DFT results

* Ti(NH₃)Br₄* → TiBr₄* + NH₃* on N/Ti-terminated TiN(100): harmonic transition-state theory on optB88-vdW//rev-vdW-DF2 (remark: the same calculation in rev-vdW-DF2 missed its lab check on barriers; only an estimate, as no saddle converged) log10 of the forward rate constant in s⁻¹ (200 °C) 6.3, log10 of the forward rate constant in s⁻¹ (300 °C) 7.8, log10 of the forward rate constant in s⁻¹ (400 °C) 8.8
* the reaction CH2C(O)NC* + O* → CHC(O)NC* + OH* on Ru(10-15): harmonic transition-state theory on RPBE//rev-vdW-DF2 log10 of the forward rate constant in s⁻¹ (200 °C, per site at unit coverages) -5.5, log10 of the forward rate constant in s⁻¹ (300 °C, per site at unit coverages) -2.3, log10 of the forward rate constant in s⁻¹ (400 °C, per site at unit coverages) 0.0, log10 of the backward rate constant in s⁻¹ (300 °C, per site at unit coverages) 4.3